First-principles data

Within r²SCAN+rVV10, an In atom (bonded to 6 O) of gaseous tris(acetylacetonato)indium (In(acac)3) (isolated molecule) is found to have an internuclear distance of the indium-oxygen bond of 2.14 Å. An In atom (in C2H7InNO; bonded to O and N, and to 2 O of the surface) of the adsorbed product of the step O-In(NMe2)2* + H2O → O-In(NMe2)(OH)* + HNMe2 (earlier: In(NMe2)3 monomer binds at O-H and loses NMe2 as HNMe2) on amorphous InGaZnO<sub>4</sub> with 6.9 OH groups/nm² (surface concentration Γ = 0.86 nm⁻²) was studied in r²SCAN+rVV10 (remark: one small patch, and a learned potential made the glass; the surface is metastable, as it has a lower form; the product may have lower forms), where its internuclear distance of the indium-oxygen bond equals 2.04 Å, its internuclear distance of the indium-nitrogen bond equals 2.23 Å, its shortest In–O bond length to the surface equals 2.02 Å, its maximum In–O bond distance to the substrate equals 2.09 Å and its height relative to the topmost heavy atom of the surface before adsorption equals -0.3 Å.